First-principles data

| Formula | System | Theory | Remark | Lattice thermal conductivity at 300 K (with only the defect's force-constant change) [W/(m K)] |
|---|---|---|---|---|
| 4H-silicon carbide | Nb substituting for Si (Nb_Si), 1×10²⁰ cm⁻³ defects of charge +1 on quasi-cubic Si sites of the 4H lattice, mean over crystal directions, ignoring scattering by free carriers | PBEsol (partly with r2SCAN force constants) + T-matrix and Boltzmann transport | the same calculation in r2SCAN missed its lab check on dopants that give free carriers; the defect's scattering is probably a little low; from a small supercell, whose images affect the defect strongly | 248 |